Task: estimate the DFT (PBE) result for a neutral vacant Sn site in SnSi2 (Cm) (supercell of 30 atoms).
Answer: calculated E_gap (HOMO-LUMO) 0.000 eV

Task: estimate the r2SCAN+D3(BJ) result for a Hg-on-In substitution (site 1 of 3) in In3Ga2AlSb6 (P1) (1 out of 6).
Answer: calculated E_gap (HOMO-LUMO) 0.000 eV

Q: What does DFT (PBEsol) give for an In-on-Si substitution (site 5 of 5) in Ge7Si5 (Cm) (doped with 10% indium)?
A: The calculated E_gap (HOMO-LUMO) is 0.000 eV.

Q: What does optB88-vdW give for hexagonal GeSb4Te7 (P-3m1)?
A: The calculated E_gap (HOMO-LUMO) is 0.164 eV.

Q: What does HSEsol give for a neutral Ge vacancy (site 5 of 9) in Ge9Si (Cm) (30-atom cell) (remark: doubtful: the moment doesn't fit the electron count, so bands are partly filled on this k-mesh)?
A: The calculated E_gap (HOMO-LUMO) is 0.000 eV, the net spin magnetisation per cell is 1 μ_B and the maximum atom-resolved spin moment is 0.125 μ_B.

Task: estimate the DFT (PBEsol) result for a Ga-on-Si substitution (site 9 of 9) in ordered Ge0.25Si0.75 (P3m1) (doped with 11.1% gallium).
Answer: calculated E_gap (HOMO-LUMO) 0.000 eV

Task: estimate the revPBE result for an As-on-Sb substitution (next to 1 Al and 3 Ga) in InGaAlSb3 (P3m1) (1 out of 12).
Answer: calculated E_gap (HOMO-LUMO) 0.000 eV

Task: estimate the WC result for Pt substituting for Cu (4-fold site) in Cu4SnAs10 (R3m) (1 in 8).
Answer: calculated E_gap (HOMO-LUMO) 0.000 eV